Computed values

[r2SCAN] CrCoP (space group Pnma), (100) surface, ending in half a plane of Cr over Cr, Co and P: work function = 3.8 eV
[r2SCAN] A15 Mo3Ge, (1 1 0) facet, terminated by half a plane of Ge, with Mo beneath: work function = 4.6 eV